Computed values

The band of the Si-Si stretch of Si bonded to three Cl and Si (mixed with the symmetric Si-Cl stretch of Cl bonded to Si; one mode per cell) at the reacting site after the step SiHCl3(g) → SiCl3* + H* (at the two atoms of one dimer (bare Si and bare Si)) on clean Si(001)-2×1 (2.4 nm² cell) was studied in DFT-PBEsol (remark: the product may have lower forms), where its mean internuclear distance r of the bonds taking part in the stretch equals 2.341 Å.